PBEsol on HSE06 geometries run on Al2O3 layer on the (0001) surface of GaN, O vacancy with added 2 H (charge +2; 0.9 Å into the amorphous Al2O3 from the interface at the Ga face (0001) of GaN; nearest its centre are H at 1.0 Å, H at 1.8 Å and Al at 1.8 Å) in a stack (remark: atoms' shifts narrowly missed their lab check; one small model of the interface; the glass has partly ordered) finished: initial-state N 1s BE with the defect minus that without it, for one atom 2.6 Å from the defect center = 0.75 eV, initial-state Ga 2p BE with the defect minus that without it, for one atom 2.8 Å from the defect center = 1.07 eV, initial-state O 1s BE with the defect minus that without it, for one atom 2.8 Å from the defect center = 0.92 eV, initial-state O 1s BE with the defect minus that without it, for one atom 3.0 Å from the defect center = 0.86 eV, initial-state O 1s BE with the defect minus that without it, for one atom 3.1 Å from the defect center = 1.02 eV, initial-state O 1s BE with the defect minus that without it, for one atom 3.4 Å from the defect center = 1.12 eV
PBEsol on HSE06 geometries run on Al0.25Ga0.75N capped with SiO2 on its polar surfaces, interstitial H (charge +1; 5.1 Å into the Al0.25Ga0.75N from the interface at the N face (000-1) of Al0.25Ga0.75N; nearest its centre are H at 0.0 Å, N at 1.0 Å and Ga at 2.0 Å) in a stack (remark: atoms' shifts narrowly missed their lab check; one small model of the interface) finished: initial-state N 1s BE with the defect minus that without it, for one atom 2.7 Å from the defect center = 0.50 eV, initial-state N 1s BE with the defect minus that without it, for one atom 2.9 Å from the defect center = 0.50 eV, initial-state N 1s BE with the defect minus that without it, for one atom 3.0 Å from the defect center = 0.29 eV, initial-state N 1s BE with the defect minus that without it, for one atom 3.1 Å from the defect center = 0.29 eV, initial-state Ga 2p BE with the defect minus that without it, for one atom 3.2 Å from the defect center = 0.32 eV, initial-state N 1s BE with the defect minus that without it, for one atom 3.2 Å from the defect center = 0.28 eV
PBEsol on HSE06 geometries run on Al2SiO5 layer on the (0001) surface of GaN, Ga dangling bond (backed by three N) with added OH (charge 0; 0.2 Å into the amorphous Al2SiO5 from the interface at the Ga face (0001) of GaN; nearest its centre are O at 0.6 Å, H at 1.0 Å and Ga at 1.4 Å) in a stack (remark: atoms' shifts narrowly missed their lab check; one small model of the interface) finished: initial-state N 1s BE with the defect minus that without it, for one atom 2.8 Å from the defect center = 0.23 eV, initial-state O 1s BE with the defect minus that without it, for one atom 2.9 Å from the defect center = -0.31 eV, initial-state Ga 2p BE with the defect minus that without it, for one atom 3.0 Å from the defect center = -0.07 eV, initial-state N 1s BE with the defect minus that without it, for one atom 3.0 Å from the defect center = 0.22 eV, initial-state O 1s BE with the defect minus that without it, for one atom 3.1 Å from the defect center = 0.53 eV, initial-state O 1s BE shift due to the defect for the atom with the lower of 2 distinct values 3.2 Å from its center = -0.15 eV
PBEsol on HSE06 geometries run on 4H-SiC substrate with its polar faces covered by nitrided SiO2, O vacancy with added H (charge +1; 0.8 Å into the amorphous SiO2 from the interface at the Si face (0001) of 4H-SiC; nearest its centre are H at 0.1 Å, Si at 1.7 Å and Si at 1.7 Å) in a stack (remark: atoms' shifts narrowly missed their lab check; one small model of the interface; a lower structure may be missing) finished: initial-state N 1s BE with the defect minus that without it, for one atom 3.1 Å from the defect center = 0.60 eV, defect-induced initial-state Si 2p binding-energy shift averaged over 2 atoms 3.3 Å from the defect center = 0.62 eV, initial-state O 1s BE with the defect minus that without it, for one atom 3.3 Å from the defect center = 0.45 eV, mean defect-induced chemical shift of the silicon 2p binding energy (initial state, 2 atoms, lower-valued of 2 environments at 3.5 Å from the defect centre) = 0.48 eV, initial-state Si 2p core-level shift (CLS) in binding energy due to the defect for a single atom at 3.5 Å from its centre (higher in value of 2 inequivalent sites there) = 0.60 eV, defect-induced initial-state Si 2p binding-energy shift averaged over 2 atoms 3.6 Å from the defect center = 0.45 eV